a-InGaZnO4 with OH coverage of 6.9 nm⁻², surface Ga atom (bonded to 4 O, and to N of the adsorbate; 0.9 Å below the adsorbate-free surface's top heavy atom) beside intact adsorbed SiH(NMe2)3, coverage = 0.86/nm2
functional: r2SCAN+rVV10
remark: one small patch, and a learned potential made the glass; the surface is metastable, as it has a lower form; at best metastable, as a reacted form is lower
shortest bond length Ga-O: 1.85 Å
longest bond length Ga-O: 1.97 Å
bond length Ga-N (to the adsorbate): 2.04 Å